Computed values

InSb3SeTe5 (space group R3m, No. 160), neutral Se_Te defect (site 4 of 5), cell size N_atoms = 40 | rVV10 | DOS near EF (about ±0.4 eV) 0.221 states/eV per atom
NbRu3Si2 (niobium ruthenium silicide) (space group P4/mmm, No. 123), Mn_Ru defect (13-fold site), 1/12 substitution | DFT-r2SCAN | DOS near EF (about ±0.4 eV) 0.507 states/eV per atom
MgIn7 (space group Fm-3m) | DFT-r2SCAN (remark: doubtful) | DOS near EF (about ±0.4 eV) 0.489 states/eV per atom
ScZr12Al3 (space group P4/mmm), neutral Al-on-Zr antisite (site 2 of 5), 32-atom cell | HSE03 | DOS near EF (about ±0.4 eV) 0.819 states/eV per atom
6R-TaS2 (space group R3m), Ti substituting for Ta (site 1 of 2), 1 in 8 | r2SCAN+D3(BJ) (remark: doubtful: the cells may differ in a second way, such as a distortion that only some of them made, so their differences needn't come from the stated change) | DOS near EF (about ±0.4 eV) 0.465 states/eV per atom
Ta2NbW3 intermetallic (space group C2/m, No. 12), Hf_Ta defect (site 2 of 3), 1/12 substitution | rMS-RPBEl | DOS near EF (about ±0.4 eV) 0.768 states/eV per atom
NbMoSi2C4 (space group P3m1, No. 156), Ta_Mo defect, 1/4 substitution | DFT-HSE06 | DOS near EF (about ±0.4 eV) 0.269 states/eV per atom
CoAgAl2 intermetallic (space group Cmme, No. 67) | r2SCAN+rVV10 | DOS near EF (about ±0.4 eV) 0.169 states/eV per atom
Bi3Sb2Se2 (space group P-1, No. 2) | DFT (LDA) | DOS near EF (about ±0.4 eV) 0.324 states/eV per atom
A15 Ta3Au, Pt_Au defect, 1/8 substitution | r2SCAN+SOC | DOS near EF (about ±0.4 eV) 0.995 states/eV per atom
Pd14CuBi intermetallic (space group Amm2, No. 38), neutral Cu_Pd defect (site 2 of 7), cell size N_atoms = 32 | AM05 | DOS near EF (about ±0.4 eV) 1.291 states/eV per atom
W2FeB2 (tungsten iron boride) (space group P4/mbm, No. 127), Se_B defect, 1/12 substitution | vdW-DF-cx | DOS near EF (about ±0.4 eV) 0.583 states/eV per atom | spin polarization ratio near the Fermi energy -25.19 % | net spin magnetisation per cell 8.746 μ_B | highest spin magnetic moment among all atomic sites 1.630 μ_B
Nb9Pd26Ge (niobium palladium germanide) (space group I4/mmm, No. 139) | DFT-PBEsol | DOS near EF (about ±0.4 eV) 0.495 states/eV per atom
PdAu3In3Sn3 (space group P3m1) | DFT-HSE06 (remark: doubtful) | DOS near EF (about ±0.4 eV) 0.273 states/eV per atom
WMo3N2 (space group P-4m2), neutral W vacancy, 24-atom cell | DFT-HSE06 | DOS near EF (about ±0.4 eV) 0.429 states/eV per atom
V7Ir intermetallic (space group I4/mmm, No. 139), neutral antisite vanadium on the Ir sublattice, cell size N_atoms = 32 | DFT-r2SCAN | DOS near EF (about ±0.4 eV) 1.147 states/eV per atom
Pt2CuAl3 intermetallic (space group P-4m2, No. 115), neutral V_Al defect (next to 4 Pt), cell size N_atoms = 24 | r2SCAN+SOC | DOS near EF (about ±0.4 eV) 0.375 states/eV per atom
Zr4RhGe (zirconium rhodium germanide) (space group I422, No. 97), Sb_Ge defect, 1/4 substitution | rev-vdW-DF2 | DOS near EF (about ±0.4 eV) 1.024 states/eV per atom
Mn2Co4SnPb intermetallic (space group P4/mmm, No. 123) | DFT-PBEsol | DOS near EF (about ±0.4 eV) 0.486 states/eV per atom | spin polarization ratio near the Fermi energy 37.66 % | highest spin magnetic moment among all atomic sites 3.249 μ_B | MAE (positive for easy axis) -0.008 meV/atom | Ku -0.097 MJ/m³ | orbital magnetic moment of the most magnetic element 0.022 μ_B
MgTaRh2 intermetallic (space group I4/mmm, No. 139) | DFT-HSE06 | DOS near EF (about ±0.4 eV) 0.276 states/eV per atom
Ti3Se5 (titanium selenide) (space group P-1, No. 2), neutral V_Ti defect (site 3 of 4), cell size N_atoms = 32 | r2SCAN+SOC | DOS near EF (about ±0.4 eV) 0.520 states/eV per atom
AuCu4 intermetallic (space group Immm, No. 71), neutral V_Cu defect (next to 1 Au and 11 Cu), cell size N_atoms = 35 | DFT-PBEsol | DOS near EF (about ±0.4 eV) 0.301 states/eV per atom
Ta3Nb4Fe intermetallic (space group P4/mmm, No. 123), neutral V_Nb defect (8-fold site), cell size N_atoms = 32 | r2SCAN+rVV10 | DOS near EF (about ±0.4 eV) 1.070 states/eV per atom | spin polarization ratio near the Fermi energy 1.36 % | highest spin magnetic moment among all atomic sites 2.111 μ_B
NiAs-type aluminum monophosphide, Sb_Al defect, 1/18 substitution | DFT-HSE06 | DOS near EF (about ±0.4 eV) 0.077 states/eV per atom
Sr3Zn3Ga intermetallic (space group P-1, No. 2), Hg_Zn defect (next to 2 Zn), 1/12 substitution | DFT-PBEsol | DOS near EF (about ±0.4 eV) 0.686 states/eV per atom
ScIrPtZn intermetallic (space group F-43m, No. 216) | DFT-r2SCAN | DOS near EF (about ±0.4 eV) 0.336 states/eV per atom
BaIr2 intermetallic (space group P4332, No. 212), neutral V_Ir defect, cell size N_atoms = 24 | HSE03 (remark: doubtful: the cell's symmetry or starting geometry may have kept it from a lower structure) | DOS near EF (about ±0.4 eV) 0.584 states/eV per atom
V2W4CN5 (space group P3m1, No. 156), S_N defect (site 5 of 5), x_S = 5% | DFT-r2SCAN (remark: doubtful: the cells may differ in a second way, such as a distortion that only some of them made, so their differences needn't come from the stated change) | DOS near EF (about ±0.4 eV) 0.264 states/eV per atom
In2CuMnS4 (indium copper manganese sulfide) (space group I-42m, No. 121), neutral V_S defect, cell size N_atoms = 32 | DFT-HSE06 | DOS near EF (about ±0.4 eV) 0.075 states/eV per atom | spin polarization ratio near the Fermi energy 45.99 % | net spin magnetisation per cell 18 μ_B | highest spin magnetic moment among all atomic sites 4.435 μ_B
LaCoC (lanthanum cobalt carbide) (space group P42/mmc, No. 131), neutral C_Co defect, cell size N_atoms = 24 | DFT-PBEsol | DOS near EF (about ±0.4 eV) 0.602 states/eV per atom | spin polarization ratio near the Fermi energy -11.11 % | net spin magnetisation per cell 0.477 μ_B | highest spin magnetic moment among all atomic sites 0.640 μ_B
WMoTe4 (space group Pmn21), As substituting for Te (site 1 of 4), 12.5% As | DFT (LDA) | DOS near EF (about ±0.4 eV) 0.371 states/eV per atom
Pt2NiCu9 (space group P-3m1), Pd substituting for Pt, 1 in 6 | optB88-vdW | DOS near EF (about ±0.4 eV) 0.528 states/eV per atom